Relaxed structures from a DFT study of Au on Ga's site at the Ga core of the 30° Shockley partial in GaAs (F-43m)

They can include metastable forms and reference structures, such as a clean host or a free molecule. Learned potentials proposed many of the starting structures, and made any amorphous part.

The defect in the dipole's cell (As288AuGa287, charge -1, net moment 1 μB), relaxed in r2SCAN:
576
Lattice="21.4436 -19.6645 0.9696 20.3312 19.6645 -0.8532 0 0 16.0337" pbc="T T T"
As 12.497 9.417 -0.375
Ga 28.724 10.222 -0.281
As 17.198 6.131 -0.189
As 24.153 6.118 -0.153
Ga 19.519 6.941 -0.155
Ga 26.46 6.932 -0.202
As 19.491 9.393 -0.167
As 26.428 9.385 -0.206
Ga 14.834 10.225 -0.24
Ga 21.807 10.206 -0.158
As 14.859 12.679 -0.227
Ga 17.263 3.682 -0.123
Ga 24.221 3.665 -0.099
As 21.809 12.66 -0.121
Ga 17.188 13.491 -0.134
Ga 24.117 13.476 -0.147
As 24.143 15.931 -0.071
Ga 15.214 0.416 0.049
As 17.258 15.944 -0.038
Ga 19.581 16.772 -0.019
As 12.969 -0.455 0.141
Ga 26.852 -2.866 0.221
As 31.593 -3.552 0.292
Ga 12.988 -2.917 0.288
Ga 31.606 -6.009 0.441
Ga 10.73 -6.306 0.474
As 10.759 -3.896 0.479
As 8.393 -7.008 0.6
Ga 6.103 -2.9 0.724
Au 33.982 -2.824 0.853
As 6.142 -0.425 0.864
Ga 3.903 0.444 0.972
As 41.221 -0.427 1.11
Ga 38.923 0.398 1.176
As 4.221 2.887 1.209
Ga 6.581 3.694 1.268
As 34.147 -0.36 1.419
As 6.64 6.152 1.365
Ga 34.49 3.744 1.53
Ga 8.986 6.947 1.548
As 34.526 6.19 1.551
Ga 11.336 10.301 1.593
As 11.428 2.813 1.679
As 32.182 3.022 1.698
As 13.691 6.136 1.712
Ga 29.909 6.994 1.68
As 29.891 9.435 1.7
As 9.584 -0.62 1.766
Ga 13.743 3.681 1.792
As 27.623 6.131 1.794
Ga 16.02 6.949 1.799
As 16.005 9.403 1.776
As 22.964 9.386 1.842
Ga 18.329 10.215 1.835
Ga 25.273 10.199 1.807
As 25.266 12.652 1.838
As 18.434 2.854 1.905
As 25.384 2.85 1.908
Ga 20.748 3.668 1.916
Ga 27.684 3.672 1.852
As 20.683 6.12 1.858
Ga 22.996 6.933 1.852
As 18.345 12.669 1.872
Ga 20.662 13.488 1.895
As 23.218 -0.423 2.041
As 30.055 -0.399 1.955
Ga 25.522 0.396 2.002
As 20.717 15.944 1.981
Ga 23.029 16.774 1.962
As 16.277 -0.415 2.11
Ga 11.766 0.4 2.074
Ga 18.576 0.406 2.064
As 18.726 -16.796 2.225
Ga 21.035 -15.963 2.185
As 21.039 -3.688 2.185
Ga 16.408 -2.868 2.215
Ga 23.352 -2.875 2.183
Ga 30.386 -2.825 2.248
As 21.104 -13.506 2.258
Ga 16.496 -12.67 2.323
Ga 23.423 -12.685 2.263
As 16.501 -10.22 2.342
As 23.448 -10.229 2.288
Ga 18.809 -9.407 2.294
Ga 25.773 -9.412 2.325
As 18.787 -6.954 2.274
As 25.767 -6.956 2.296
Ga 21.099 -6.141 2.253
As 14.116 -3.704 2.308
As 28.046 -3.671 2.268
Ga 14.156 -6.159 2.355
Ga 28.095 -6.125 2.354
Ga 9.558 -3.008 2.411
Ga 32.173 0.684 2.4
As 30.457 -10.241 2.469
Ga 11.876 -9.443 2.474
As 11.862 -6.999 2.5
As 32.802 -6.884 2.488
Ga 7.236 -6.201 2.619
Ga 35.15 -6.078 2.72
As 7.254 -3.756 2.674
Ga 7.495 0.418 2.75
As 35.285 -3.624 2.847
Ga 37.603 -2.883 2.98
As 2.835 -0.425 2.982
Ga 0.548 0.418 3.045
As 37.794 -0.423 3.178
Ga 35.511 0.408 3.29
As 7.797 2.832 3.26
As 35.625 2.888 3.498
Ga 10.17 3.596 3.604
As 10.166 6.082 3.586
Ga 33.379 6.989 3.574
As 12.496 9.425 3.627
Ga 31.079 3.859 3.712
As 31.047 6.273 3.695
Ga 12.494 6.949 3.686
Ga 28.738 10.223 3.725
As 14.927 2.856 3.839
As 28.841 2.859 3.847
As 17.193 6.124 3.818
Ga 26.468 6.944 3.803
As 19.494 9.391 3.84
As 26.434 9.396 3.8
Ga 14.83 10.238 3.762
As 14.85 12.702 3.779
As 21.919 2.85 3.929
Ga 17.255 3.671 3.888
Ga 24.223 3.666 3.906
As 24.162 6.12 3.853
Ga 19.515 6.937 3.854
Ga 21.811 10.208 3.85
As 21.822 12.665 3.885
Ga 17.186 13.491 3.881
Ga 24.134 13.487 3.86
As 24.187 15.946 3.934
Ga 22.063 0.399 4.036
Ga 28.916 0.374 3.973
As 17.28 15.943 4.006
Ga 19.592 16.774 4.015
As 19.767 -0.421 4.058
As 26.626 -0.424 4.052
Ga 15.056 0.412 4.083
As 22.184 -16.783 4.182
Ga 24.511 -15.951 4.189
As 17.575 -3.691 4.215
As 24.525 -3.693 4.212
Ga 19.877 -2.872 4.18
Ga 26.846 -2.87 4.236
As 12.732 -0.434 4.197
Ga 17.586 -15.955 4.25
As 17.644 -13.497 4.31
As 24.585 -13.496 4.27
Ga 19.951 -12.681 4.271
Ga 26.917 -12.678 4.328
As 19.966 -10.224 4.295
As 26.955 -10.217 4.343
Ga 22.282 -9.41 4.288
As 15.327 -6.964 4.344
As 22.265 -6.956 4.267
Ga 17.63 -6.143 4.28
Ga 24.587 -6.145 4.285
As 31.684 -3.562 4.35
Ga 12.94 -2.883 4.3
As 13.049 -10.239 4.447
Ga 15.349 -9.413 4.358
Ga 29.29 -9.392 4.445
As 29.308 -6.92 4.387
Ga 10.672 -6.142 4.492
Ga 31.644 -6.04 4.465
As 10.638 -3.662 4.503
As 8.385 -6.993 4.608
Ga 6.172 -2.901 4.726
Ga 34.079 -2.829 4.827
As 6.418 -0.436 4.821
Ga 4.09 0.418 4.944
Ga 32.247 0.663 4.877
As 41.164 -0.424 5.144
Ga 38.875 0.417 5.219
As 4.249 2.875 5.207
As 34.373 -0.415 5.308
Ga 6.596 3.682 5.261
As 6.648 6.143 5.362
Ga 34.511 3.765 5.515
Ga 8.989 6.941 5.55
As 34.533 6.203 5.563
Ga 11.334 10.271 5.607
As 11.385 2.789 5.71
As 32.227 2.988 5.659
As 13.677 6.12 5.722
Ga 29.901 7.009 5.724
As 29.888 9.446 5.724
Ga 13.723 3.656 5.808
Ga 27.673 3.679 5.832
As 27.617 6.137 5.804
Ga 16.011 6.939 5.803
As 16.001 9.397 5.775
As 22.965 9.383 5.849
Ga 18.329 10.206 5.841
Ga 25.273 10.195 5.816
As 30.236 -0.35 5.949
As 18.44 2.852 5.908
As 25.375 2.852 5.919
Ga 20.752 3.667 5.921
As 20.686 6.119 5.863
Ga 22.998 6.931 5.856
As 25.262 12.645 5.852
As 18.351 12.66 5.876
Ga 20.67 13.483 5.899
Ga 18.594 0.404 6.034
Ga 25.484 0.398 6.042
As 20.739 15.939 5.991
Ga 23.047 16.78 5.963
As 16.301 -0.422 6.056
As 23.192 -0.425 6.069
As 18.721 -16.783 6.241
Ga 21.034 -15.955 6.2
As 21.036 -3.688 6.2
Ga 16.408 -2.874 6.206
Ga 23.348 -2.876 6.196
As 21.104 -13.499 6.268
Ga 16.504 -12.666 6.331
Ga 23.422 -12.675 6.273
As 23.452 -10.219 6.296
Ga 18.811 -9.405 6.306
Ga 25.78 -9.403 6.336
As 18.786 -6.953 6.288
As 25.779 -6.945 6.303
Ga 14.16 -6.162 6.349
Ga 21.098 -6.141 6.265
As 14.117 -3.71 6.285
As 28.083 -3.656 6.268
Ga 30.421 -2.786 6.279
Ga 11.624 0.388 6.271
As 16.503 -10.216 6.355
As 11.864 -7.003 6.442
Ga 28.112 -6.116 6.364
As 30.454 -10.249 6.477
Ga 11.876 -9.445 6.451
As 32.796 -6.92 6.52
Ga 7.231 -6.214 6.638
Ga 9.525 -3.007 6.628
As 7.229 -3.773 6.719
Ga 35.14 -6.137 6.756
As 35.185 -3.68 6.875
As 2.877 -0.417 6.923
Ga 37.536 -2.878 6.969
Ga 0.585 0.42 7.006
Ga 7.35 0.437 6.951
As 37.707 -0.416 7.217
As 9.516 -0.613 7.258
As 7.757 2.857 7.288
Ga 35.405 0.438 7.363
As 35.6 2.9 7.506
Ga 10.147 3.61 7.627
As 10.155 6.088 7.598
Ga 33.37 6.995 7.586
As 12.496 9.411 7.641
Ga 31.086 3.729 7.693
As 31.067 6.183 7.692
Ga 12.49 6.94 7.698
Ga 28.723 10.224 7.74
As 14.948 2.853 7.845
As 28.814 2.881 7.844
As 17.201 6.124 7.819
Ga 26.459 6.934 7.815
As 19.495 9.388 7.847
As 26.428 9.386 7.811
Ga 14.834 10.215 7.769
As 14.861 12.674 7.79
Ga 29.001 0.433 7.915
As 21.912 2.848 7.94
Ga 17.264 3.677 7.889
Ga 24.218 3.666 7.917
As 24.152 6.119 7.864
Ga 19.52 6.936 7.86
Ga 21.811 10.203 7.858
As 21.814 12.657 7.895
Ga 17.193 13.485 7.881
Ga 24.121 13.475 7.87
As 24.151 15.929 7.95
As 26.697 -0.412 8.029
As 17.258 15.94 7.981
Ga 19.587 16.774 8.007
As 19.72 -0.418 8.075
Ga 15.214 0.415 8.065
Ga 22.023 0.396 8.055
As 22.194 -16.784 8.185
Ga 24.521 -15.954 8.189
As 17.555 -3.687 8.225
As 24.542 -3.685 8.214
Ga 19.859 -2.87 8.187
Ga 26.868 -2.862 8.236
As 12.969 -0.456 8.157
Ga 17.578 -15.963 8.266
As 17.638 -13.503 8.323
As 24.588 -13.499 8.27
Ga 19.948 -12.685 8.282
Ga 26.922 -12.691 8.331
As 19.968 -10.228 8.304
Ga 22.284 -9.41 8.298
As 22.271 -6.955 8.274
Ga 17.616 -6.141 8.29
Ga 24.593 -6.14 8.291
Ga 12.987 -2.917 8.305
As 26.953 -10.228 8.351
Ga 15.336 -9.413 8.368
As 15.31 -6.961 8.356
As 29.298 -6.932 8.402
As 31.645 -3.582 8.388
As 13.026 -10.219 8.458
Ga 29.287 -9.404 8.455
Ga 10.731 -6.306 8.493
Ga 31.631 -6.062 8.49
As 10.759 -3.896 8.497
As 8.393 -7.006 8.619
Ga 6.108 -2.9 8.743
Ga 34.006 -2.815 8.876
As 6.142 -0.425 8.882
Ga 3.902 0.443 8.993
As 41.222 -0.426 9.128
Ga 38.927 0.403 9.197
As 4.219 2.885 9.227
As 34.169 -0.376 9.329
Ga 6.58 3.689 9.285
As 6.636 6.146 9.383
Ga 34.489 3.735 9.548
As 34.524 6.181 9.569
Ga 8.982 6.935 9.567
Ga 11.331 10.258 9.62
As 11.426 2.81 9.696
As 32.189 2.986 9.707
As 13.69 6.13 9.728
Ga 29.908 6.993 9.702
As 29.891 9.434 9.72
As 9.584 -0.621 9.784
Ga 13.743 3.676 9.807
As 27.621 6.132 9.811
Ga 16.024 6.933 9.807
As 16.012 9.382 9.777
Ga 18.332 10.207 9.847
Ga 25.273 10.199 9.824
As 18.433 2.854 9.921
As 25.38 2.852 9.924
Ga 20.746 3.667 9.933
Ga 27.679 3.674 9.868
As 20.681 6.119 9.875
Ga 22.994 6.932 9.869
As 22.964 9.385 9.86
As 18.351 12.661 9.883
As 25.267 12.651 9.856
Ga 20.667 13.483 9.908
As 30.042 -0.413 9.972
Ga 25.515 0.398 10.019
As 20.72 15.939 9.998
Ga 23.031 16.773 9.979
As 16.276 -0.415 10.126
As 23.213 -0.423 10.056
Ga 11.767 0.398 10.091
Ga 18.575 0.406 10.081
As 18.727 -16.795 10.245
Ga 21.037 -15.963 10.205
As 21.033 -3.689 10.197
Ga 16.407 -2.868 10.231
Ga 23.344 -2.875 10.191
As 21.104 -13.507 10.276
Ga 16.495 -12.677 10.342
Ga 23.423 -12.687 10.28
As 23.448 -10.23 10.304
Ga 18.807 -9.41 10.31
Ga 25.773 -9.414 10.343
As 18.785 -6.957 10.29
As 25.766 -6.958 10.312
Ga 21.097 -6.142 10.268
As 14.115 -3.705 10.325
As 28.049 -3.679 10.284
Ga 30.38 -2.83 10.325
As 16.499 -10.225 10.359
Ga 14.155 -6.159 10.373
Ga 28.094 -6.135 10.38
Ga 9.56 -3.009 10.429
Ga 32.172 0.642 10.414
As 30.45 -10.256 10.49
Ga 11.875 -9.443 10.495
As 11.861 -6.999 10.519
As 32.795 -6.934 10.533
Ga 7.236 -6.2 10.638
As 7.257 -3.756 10.693
Ga 35.142 -6.157 10.755
Ga 7.495 0.416 10.767
As 35.188 -3.703 10.858
Ga 37.544 -2.905 10.966
As 2.83 -0.426 11
Ga 0.54 0.414 11.068
As 37.785 -0.45 11.185
Ga 35.496 0.338 11.314
As 7.795 2.829 11.277
As 35.61 2.837 11.505
Ga 10.169 3.59 11.622
As 10.163 6.072 11.604
Ga 33.378 6.979 11.594
Ga 31.084 3.832 11.723
As 31.049 6.251 11.708
Ga 12.492 6.933 11.706
As 12.495 9.402 11.652
Ga 28.736 10.223 11.743
As 17.191 6.122 11.836
Ga 26.466 6.944 11.821
As 26.433 9.396 11.818
Ga 14.839 10.19 11.766
As 14.871 12.634 11.775
As 21.917 2.85 11.947
As 14.926 2.855 11.857
As 28.836 2.856 11.86
Ga 17.254 3.67 11.906
Ga 24.221 3.666 11.924
As 24.16 6.12 11.871
Ga 19.514 6.936 11.871
As 19.493 9.39 11.857
Ga 21.81 10.207 11.867
As 21.822 12.664 11.902
Ga 17.186 13.479 11.888
Ga 24.133 13.485 11.877
Ga 28.906 0.373 11.994
As 17.242 15.932 11.997
As 24.187 15.945 11.952
Ga 19.563 16.765 12.015
As 19.764 -0.421 12.075
As 26.617 -0.427 12.063
Ga 15.057 0.412 12.101
Ga 22.06 0.398 12.054
As 22.18 -16.788 12.203
Ga 24.507 -15.955 12.208
As 17.574 -3.692 12.231
As 24.507 -3.698 12.217
Ga 19.876 -2.872 12.195
Ga 26.82 -2.875 12.242
As 12.732 -0.434 12.214
Ga 17.57 -15.98 12.27
As 17.634 -13.517 12.329
As 24.581 -13.5 12.288
Ga 19.943 -12.692 12.289
Ga 26.913 -12.685 12.347
As 19.96 -10.234 12.312
Ga 22.276 -9.417 12.305
As 22.258 -6.962 12.281
Ga 24.578 -6.151 12.3
Ga 17.629 -6.145 12.296
Ga 12.941 -2.883 12.318
As 26.948 -10.225 12.361
Ga 15.347 -9.417 12.375
As 15.325 -6.967 12.361
As 29.296 -6.935 12.41
As 31.647 -3.587 12.403
As 13.048 -10.247 12.465
Ga 29.283 -9.405 12.467
Ga 10.671 -6.142 12.51
Ga 31.632 -6.066 12.502
As 10.639 -3.662 12.521
As 8.385 -6.993 12.626
Ga 6.172 -2.901 12.744
As 6.416 -0.437 12.838
Ga 34.046 -2.894 12.9
Ga 32.253 0.616 12.9
Ga 4.088 0.415 12.961
As 41.142 -0.432 13.161
As 4.247 2.872 13.224
As 34.368 -0.472 13.344
Ga 38.842 0.392 13.254
Ga 6.594 3.678 13.278
As 6.645 6.138 13.38
Ga 34.507 3.73 13.532
As 34.531 6.177 13.578
Ga 8.985 6.934 13.568
Ga 11.325 10.264 13.626
As 11.385 2.788 13.728
As 32.222 2.953 13.672
As 13.677 6.117 13.744
Ga 29.903 7.003 13.735
As 29.889 9.441 13.737
Ga 13.723 3.655 13.827
Ga 27.672 3.677 13.848
As 27.617 6.135 13.819
Ga 16.012 6.937 13.825
As 16 9.391 13.799
Ga 25.271 10.195 13.834
As 25.375 2.85 13.934
As 18.439 2.855 13.928
Ga 20.751 3.668 13.94
As 20.683 6.12 13.882
Ga 22.996 6.931 13.874
As 22.962 9.384 13.868
Ga 18.326 10.207 13.858
As 25.26 12.645 13.87
As 18.346 12.662 13.893
Ga 20.664 13.483 13.913
As 30.219 -0.373 13.953
As 20.725 15.939 13.994
Ga 23.036 16.778 13.972
As 16.301 -0.422 14.074
As 23.191 -0.427 14.086
Ga 18.594 0.406 14.053
Ga 25.484 0.395 14.06
Ga 21.02 -15.966 14.218
As 21.033 -3.691 14.215
Ga 16.41 -2.874 14.224
Ga 23.344 -2.878 14.211
As 18.706 -16.804 14.261
As 21.095 -13.509 14.286
Ga 16.498 -12.677 14.348
Ga 23.413 -12.683 14.291
As 23.443 -10.228 14.312
Ga 18.807 -9.411 14.322
As 18.783 -6.957 14.304
As 25.762 -6.956 14.319
Ga 21.095 -6.144 14.282
As 14.118 -3.71 14.303
As 28.021 -3.67 14.266
Ga 30.34 -2.816 14.313
Ga 11.625 0.388 14.288
As 16.5 -10.225 14.372
Ga 25.769 -9.412 14.353
Ga 14.16 -6.163 14.366
Ga 28.09 -6.127 14.383
As 30.448 -10.259 14.496
Ga 11.876 -9.447 14.466
As 11.865 -7.005 14.459
As 32.795 -6.936 14.541
Ga 9.525 -3.007 14.646
Ga 7.229 -6.213 14.655
Ga 35.16 -6.193 14.727
As 7.228 -3.773 14.737
As 35.174 -3.79 14.882
As 2.871 -0.418 14.938
Ga 37.485 -2.927 14.981
Ga 0.576 0.413 15.019
Ga 7.351 0.438 14.967
As 37.678 -0.453 15.249
As 9.517 -0.613 15.274
As 7.758 2.857 15.305
Ga 35.37 0.386 15.44
As 35.589 2.871 15.531
Ga 10.148 3.611 15.645
As 10.156 6.089 15.616
Ga 33.372 6.989 15.598
Ga 31.085 3.727 15.705
As 31.068 6.181 15.702
Ga 12.49 6.946 15.717
Ga 29.009 0.431 15.932
As 14.948 2.854 15.864
As 28.813 2.879 15.858
As 26.701 -0.414 16.044
As 21.914 2.847 15.958
As 19.723 -0.419 16.093
Ga 22.026 0.395 16.073
As 22.19 -16.789 16.2
Ga 24.516 -15.958 16.204
As 17.558 -3.687 16.243
As 24.53 -3.688 16.232
Ga 19.863 -2.87 16.206
Ga 17.563 -15.973 16.285
As 17.632 -13.511 16.34
As 24.584 -13.503 16.287
Ga 19.942 -12.689 16.3
Ga 26.917 -12.695 16.348
As 19.964 -10.232 16.321
Ga 22.28 -9.413 16.315
As 22.267 -6.958 16.291
Ga 17.617 -6.141 16.307
Ga 24.588 -6.142 16.31
As 26.946 -10.234 16.367
Ga 15.336 -9.414 16.383
As 15.311 -6.961 16.372
As 29.288 -6.939 16.411
As 13.027 -10.223 16.471
Ga 29.277 -9.405 16.47
